Simulation summary

compound	symmetry	system	method	remark	result
bond-breaking step that turns adsorbed CH₃O into adsorbed HCHO plus hydrogen adatom on Al/Rh-terminated RhAl(110)	-	-	optB88-vdW//rev-vdW-DF2	the same calculation in rev-vdW-DF2 missed its lab check	transition-state energy relative to the adsorbed reactant 1.11 eV
gas-phase dissociative electron attachment e⁻ + In(allyl)Me → InMe + allyl⁻	-	-	ωB97M-V//ωB97X-D3(BJ)	not checked against measurements	Eth (thermochemical, 0 K) 0.03 eV
rutile MgF₂	-	P in an interstitial position (Pᵢ), with the pure elements as reservoirs	HSE06	a lower state may be missing; an unsure finite-size correction; not checked against measurements	defect formation energy of the +5 charge state for EF at the valence band edge -12.27 eV
ZrO₂ (polar orthorhombic, Pca2_1) co-doped with Y on 6.25% and Ti on 3.12% of cation sites, with charge-compensating vacancies on 1.56% of the O sublattice	-	stress-free, one quasi-random Zr29Y2TiO63 cell, single domain, axis 1 the long one and 3 along the polarization as counted from fluorite	r2SCAN+rVV10	-	clamped-ion C33 420 GPa
aqueous-phase Si–O bond cleavage by H2O, aided by H₃PO₄, in the SiO_xN_y model cluster Si(NH₂)₃-OSiH₃	-	3 further explicit waters, etchant at 1 mol/L, associative path	ωB97M-V/C-PCM//B3LYP-D4	this method missed its lab check	G_rel of the 4th intermediate (adduct, 25 °C, separated reactants as reference) -23.4 kJ mol⁻¹; Gibbs energy of the fifth transition state relative to the separated reactants (Si-O forms and H transfer, 25 °C) 3.7 kJ/mol; relative Gibbs energy of intermediate 5 (adduct, 25 °C, separated reactants = 0) -69.8 kJ mol⁻¹; Gibbs energy of the sixth transition state relative to the separated reactants (Si-O breaks and H transfer, 25 °C) 9.3 kJ/mol; G_rel of the product complex (25 °C, reference: infinitely separated reactants) -22.6 kJ mol⁻¹
Pd₆P	No. 14	-	r2SCAN+rVV10//rev-vdW-DF2	not checked against measurements; counts from a falsely ferromagnetic state of an element	harmonic formation enthalpy at 298 K relative to solid Pd and black P -0.325 eV/atom
absorbed moisture (a single H2O, molecular or as two -OH groups) in amorphous indium-gallium-zinc oxide with a metal atom ratio of 3:1:1	-	at a site beside a void where it rests at charge 0 as two hydroxyls, with O bonded to In at 2.20 Å, In at 2.21 Å, In at 2.42 Å, and O bonded to Ga at 1.88 Å, In at 2.16 Å	r2SCAN	a learned potential made the glass; not checked against measurements, and a related check on crystals missed; one site in one model	E_2OH − E_molecule -0.86 eV
the gas-phase ligand exchange In(CH3)3 + AlI3 → In(CH3)2I + Al(CH3)I2	-	-	ωB97X-D3(BJ)	-	In-I bond length in the first product (bond formed by the reaction) 2.66 Å; Mayer bond order of the new In-I bond in the first product 0.98; Hirshfeld stockholder charge on the first product's indium atom 0.56 e; new Al–C bond length in the second product 1.93 Å; Mayer bond order of the second product's new aluminum–carbon bond 1.14; net charge on Al in the second product from Hirshfeld population analysis 0.44 e
amorphous HfOF2	-	reaction Hf(CH3)2* + F* + Al(CH3)3(g) → Hf(CH3)3* + AlF(CH3)2(g) at a top Hf atom (originally bonded to 6 F), 1.39 nm² cell	HSE06-D3(BJ)//r2SCAN+rVV10	not checked against measurements; one site of one small amorphous model	energy change on ligand uptake 0.34 eV
gaseous InH(NH2)2⁺	-	doublet, cation of: diamidohydridoindium	ωB97X-D3(BJ)	-	Hirshfeld charge on In 0.82 e; Hirshfeld net atomic charge of the lone H substituent at the central In -0.04 e; q_min (Hirshfeld, one amido ligand) -0.09 e; highest charge on a coordinated NH₂ group from Hirshfeld population analysis 0.32 e; Hirshfeld spin density on In 0.02; spin population (Hirshfeld) of the terminal hydrogen attached to the central indium 0.00
TiBr₃* on γ-TiAl(110) with Al termination	-	-	r2SCAN+rVV10//rev-vdW-DF2	the same calculation in rev-vdW-DF2 missed its lab check on binding energies; the energy of spin polarization is rev-vdW-DF2's; the slab's lower magnetic state isn't used	Gibbs adsorption energy within the harmonic approximation at 200 °C and 10 Pa -1.38 eV; Gibbs adsorption energy within the harmonic approximation at 300 °C and 10 Pa -1.11 eV; Gibbs adsorption energy within the harmonic approximation at 400 °C and 10 Pa -0.83 eV
the gas-phase dissociative electron attachment e⁻ + TaOI2 → TaOI + I⁻	-	-	r2SCAN-D4//ωB97X-D3(BJ)	not checked against measurements; a ground state's spin is unsure	Eth (thermochemical, 0 K) 0.82 eV
F⁻-induced scission of the Zr–O bond of Zr(OH)₃-OSi(OH)₃ (a model cluster for Zr silicate) in water	-	3 further explicit waters, etchant at 1 mol/L, a path on which the metal first binds the new group	LC-ωPBE-D3(BJ)/SMD//B3LYP-D4	this method missed its lab check; the change with temperature is unreliable; the metal has fewer neighbors than in many solids, so may react far more easily than its film; the metal may hold too few waters; ωB97M-V's barriers on metals are below measured ones; forms with a further bridge, which can be much lower, were left out	log10 of the per-bond transition state theory rate in s⁻¹ at 80 °C in 1 M etchant 5.5
tetragonal (P42/nmc) phase of HfO₂ doped with Sc on 6.25% of cation sites, with 1.56% of the O sites vacant for charge compensation	-	clamped to the polar phase's (001) plane at -3% biaxial strain, in its own lowest orientation, one quasi-random Hf30Sc2O63 cell	r2SCAN+rVV10	this method missed its lab check	film energy relative to the polar orthorhombic phase (Pca2_1) film 24.2 meV per formula unit
InGaZnO₄ in the amorphous state	-	O atom (bonded to 1 In, 1 Ga and 1 Zn; 3.88 Å from the defect) at an O vacancy holding one H (charge +1; as H on metal; the missing O was bonded to 2 In, 1 Ga and 1 Zn; nearest metals In at 2.0 Å, Zn at 2.1 Å, Ga at 2.2 Å, In at 2.8 Å and Zn at 3.2 Å)	HSE06 on r2SCAN geometries	such values missed their lab check; a learned potential made the glass	¹⁷O C_Q 5.72 MHz
amorphous Si3N4 with 4.3 NH2 and 4.3 NH per nm²	-	butanethiol adsorbed, 1.16 nm² cell, gas at 10 Pa	transition-state theory on optB88-vdW//r2SCAN+rVV10	not checked against measurements; one patch of a glass that a learned potential made; the slab has a lower form	lg θeq for molecular adsorption at 250 °C, with no reactions considered -5.6